Calculated properties

Task: estimate the r2SCAN+U result for a neutral missing Cr atom (v<sub>Cr</sub>) in manganese iron chromium oxide (Mn<sub>2</sub>FeCr<sub>3</sub>O<sub>8</sub>) [R-3m] (at the Cr-rich extreme).
Answer: formation energy 6.52 eV

Task: estimate the GGA-PBEsol result for calcium palladium arsenide (CaPd<sub>2</sub>As) [Pnma].
Answer: mass per unit volume 7.55 g/cm3, energy relative to the most stable decomposition products -13 meV per atom and Fermi-level density of states 0.42 per eV per atom

Q: What does r2SCAN meta-GGA give for titanium sulfide (Ti<sub>5</sub>S<sub>8</sub>) [C2/m]?
A: The K<sub>0</sub> is 73 GPa.

Task: estimate the r2SCAN meta-GGA result for the (110) facet of zirconium rhodium nitride (Zr<sub>4</sub>Rh<sub>2</sub>N) [Fd-3m].
Answer: surface energy γ 2.07 J/m^2

Task: estimate the HSE06 hybrid DFT result for Cu2CdGeSeS3 [Cm].
Answer: computed minimum direct band gap 1.41 eV and computed band gap including spin-orbit coupling 1.39 eV

Q: What does r2SCAN meta-GGA give for Tl3LaO6 [P21/m]?
A: The magnetization M is 0.00 μB per atom.

Task: estimate the HSE06 hybrid DFT result for a neutral missing S atom (v<sub>S</sub>) in wurtzite-stannite Cu<sub>2</sub>HgSiS<sub>4</sub> (at the S-rich extreme).
Answer: formation energy 2.13 eV

Q: What does r2SCAN meta-GGA give for B in an interstitial position (B<sub>i</sub>) in barium niobium oxide (Ba<sub>2</sub>Nb<sub>5</sub>O<sub>9</sub>) [P4/mmm]?
A: The interstitial boron binding energy is -0.36 eV, the relaxation volume of one B interstitial is 10.0 Å3 and the change in total magnetization of the cell upon insertion of one B atom is 0.00 Bohr magnetons.

Task: estimate the HSE06 hybrid DFT result for zinc hafnium titanium oxide (Zn<sub>15</sub>Hf<sub>16</sub>TiO<sub>48</sub>) [P1].
Answer: computed VBM–CBM gap 1.34 eV

Q: What does band alignment in G0W0 (on r2SCAN's bands) give for the ScAlCO(10-10) surface [P6<sub>3</sub>mc]?
A: The ionization energy (G0W0) is 4.86 eV and the one-shot GW electron affinity at the most stable facet is 2.29 eV.

Q: What does r2SCAN+rVV10 give for CuCrAs<sub>2</sub>S<sub>6</sub> [P2<sub>1</sub>/c]?
A: The K<sub>0</sub> is 37 GPa.

Task: estimate the r2SCAN+rVV10 result for intermetallic ZrNbGa [P6<sub>3</sub>/mmc].
Answer: magnetization M 0.00 μB per atom

Q: What does r2SCAN+rVV10 give for monoclinic scandium oxyfluoride?
A: The enthalpy of formation is -4.13 eV atom⁻¹.

Task: estimate the r2SCAN meta-GGA result for sodium lithium titanium fluoride (NaLiTiF<sub>6</sub>) [P-31c].
Answer: K<sub>0</sub> 38 GPa

Task: estimate the r2SCAN meta-GGA result for strontium tin arsenide (Sr<sub>5</sub>Sn<sub>2</sub>As<sub>6</sub>) [Pbam].
Answer: mass per unit volume 4.92 g/cm3, energy relative to the most stable decomposition products -12 meV per atom and cohesive energy 3.59 eV atom⁻¹

Q: What does GGA-PBEsol give for cesium aluminate (CsAlO<sub>2</sub>) [Fd-3m]?
A: The magnetization M is 0.00 μB per atom.

Q: What does r2SCANh give for Zn<sub>32</sub>O<sub>16</sub>TeSe<sub>15</sub> [I-4]?
A: The computed band gap including spin-orbit coupling is 1.61 eV, the mass per unit volume is 5.76 g/cm3 and the energy relative to the most stable decomposition products is 115 meV per atom.

Task: estimate the r2SCAN meta-GGA result for the intermetallic ZrIn(110) surface [P4/mmm].
Answer: surface energy γ 1.32 J/m^2

Task: estimate the RPA, on RPBE's structures result for the (110) surface of NiRhGe2 [Pmc21].
Answer: RPA adsorption energy of CO -0.92 eV

Q: What does HSE06 hybrid DFT give for Nb12WO33 [C2]?
A: The computed VBM–CBM gap is 3.44 eV.

Task: estimate the HSE06 hybrid DFT result for Ba2ZnSi2O7 [C2/c].
Answer: computed VBM–CBM gap 5.92 eV

Q: What does r2SCAN meta-GGA give for Pd4Au3Sn [I4/mmm]?
A: The volume is 16.5 Å3/atom.

Task: estimate the r2SCAN+rVV10 result for CdSnAsP [I2<sub>1</sub>2<sub>1</sub>2<sub>1</sub>].
Answer: mass per unit volume 5.27 g/cm3, energy relative to the most stable decomposition products 4 meV per atom and cohesive energy 3.02 eV atom⁻¹

Task: estimate the HSE06 hybrid DFT result for wulfenite (PbMoO4) [I41/a].
Answer: computed minimum direct band gap 3.89 eV